Simulation summary

Within HSE, orthorhombic NbNiRh (space group No. 38) is found to have a DOS near E_F (about ±0.2 eV) of 0.394 states/eV per atom. Within r²SCAN, orthorhombic O16Pt4S3Se (space group No. 44) (remark: doubtful: the cell and its end members may not have kept one structure) is found to have a mixing energy relative to PtSeO4 and PtSO4 in the Cmcm structure of 1.818 meV atom⁻¹. Within revTPSS, neutral Rh_Ni in cubic Ni4RhTa (space group No. 216) (calculated in a cell of 24 atoms) is found to have a DOS near E_F (about ±0.4 eV) of 1.081 states/eV per atom. Zn_As in orthorhombic AsCoSc2 (space group No. 38) (on 1 of 6 sublattice sites) was studied in r²SCAN, where its DOS near E_F (about ±0.4 eV) equals 0.615 states/eV per atom. Neutral Mn_Ag in tetragonal AgMn2Pd9 (space group No. 123) (pure-element reservoirs, 48-atom supercell) was studied in SevenNet-0 (machine-learned potential), where its E_f equals -0.90 eV. Within HSE, As_P in monoclinic Al4N3P (space group No. 6) (on 1 of 4 sublattice sites) is found to have a calculated largest energy gap near the Fermi level of 1.194 eV and a calculated gap between the highest occupied and lowest unoccupied levels of 1.194 eV. Within HISS, triclinic Al11FeLa (space group No. 2) is found to have a DOS near E_F (about ±0.4 eV) of 0.347 states/eV per atom. Within r²SCAN, a (100)-oriented tetragonal AgMg6Rh surface (space group No. 139) (film 4.6 angstroms in thickness) is found to have a DOS near E_F (about ±0.2 eV) of 0.656 states/eV per atom.